Calculated properties

At the HSE06 level, Mo5MgSe8 (space group #216) shows a theoretical minimum direct energy gap of 0.855 eV and a harmonic mean of the directional hole effective masses of 2.215 m_e.
At the PET-OMat-S (machine-learned potential) level, K3NaAg2SbBi (space group Imm2) shows a polycrystalline transverse sound velocity of 1.471 km s⁻¹ and a Debye characteristic temperature from elastic data of 150.0 K.
According to Stillinger-Weber (force field), Cd3Hg2ZnTe6 (space group Cm) (+1.5% biaxial strain in the (001) plane) has a mean atomic volume of 33.4 Å³/atom.
According to rev-vdW-DF2, InCuSc2O5 (space group #156) has a mean atomic volume of 12.4 Å³/atom.
At the v2-sregTM level, Mn3Si (space group Fm-3m) shows a magnetization M of 0.75 μB per atom.
According to GGA-PBEsol, KYS2 (space group R-3m) (on the lattice of KLaS2) has a Debye characteristic temperature from elastic data of 302.1 K.
At the SevenNet-l3i5 (machine-learned potential) level, FeMo3Hf2 (space group #166) shows a c44 of 23.88 GPa, a polycrystalline Poisson's ratio ν (Hill average) of 0.430, a speed of sound (longitudinal, polycrystalline) of 4.368 km s⁻¹, a polycrystalline transverse sound velocity of 1.535 km s⁻¹ and a Debye characteristic temperature from elastic data of 201.0 K.
At the GGA-PBEsol level, Cu3BiSe4 (space group I-42m) shows a reflectance (589 nm) of 30.89 %, a real refractive index (589 nm) of 2.846, a k at 589 nm of 1.296, a real refractive index (193 nm) of 1.637 and a k at 193 nm of 2.179.
According to PET-OMat-S (machine-learned potential), Heusler NbCo2Al (space group Fm-3m) has a mean atomic volume of 13.3 Å³/atom.
At the PET-MAD-S 1.6 (machine-learned potential) level, MgAg2SiO4 (space group #82) (pressure: 6 GPa) shows a mean atomic volume of 12.4 Å³/atom.
At the r²SCAN level, Sn4K2SeS7 (space group #1) (+1% isotropic strain within the (010) plane) shows an average electron effective mass of 0.77 m_e.
At the GGA-PBEsol level, Co3Ag2Cu (space group C2/m) (on the lattice of Co3Pt2Cu) shows a theoretical band-gap energy of 0.00 eV.
According to PET-OMAD-S (machine-learned potential), Be4KAs3 (space group #123) has a c44 of 24.84 GPa, a polycrystalline Poisson's ratio ν (Hill average) of 0.230, a speed of sound (longitudinal, polycrystalline) of 4.921 km s⁻¹, a polycrystalline transverse sound velocity of 2.916 km s⁻¹ and a Debye characteristic temperature from elastic data of 374.8 K.
At the SevenNet-l3i5 (machine-learned potential) level, InTiF6 (space group #148) (remark: doubtful: it relaxed to a cell whose proportions differ from the given one's by over 8%) shows a lowest ω_opt(Γ) (< 0 if imaginary) of 27.38 cm^-1.
At the rVV10 level, CI3F3Si (space group #12) shows a mean atomic volume of 27.8 Å³/atom.
According to r²SCAN, PuB12 (space group Fm-3m) has a lowest ω_opt(Γ) (< 0 if imaginary) of 237.0 cm^-1.